Simulation summary

Formula & System & Theory & Remark & Infrared intensity (per cell, summed over both in-plane directions) [km/mol] \\
\hline
(101)-oriented alpha-cristobalite SiO$_{2}$ with 4.9 Q3 Si-OH surface sites per nm² & band of the Si-O stretch of OH bonded to Si (mixed with the bend of OH bonded to Si; motion of the slab's own bonds; 5 modes per cell) at the reacting site before the step O-H* + Hf(MeCp)2Me(OMe) → O-Hf(MeCp)2(OMe)* + CH4, 1.6 nm² cell & DFT-PBEsol & not checked against measurements; rough, from few k-points & 610 \\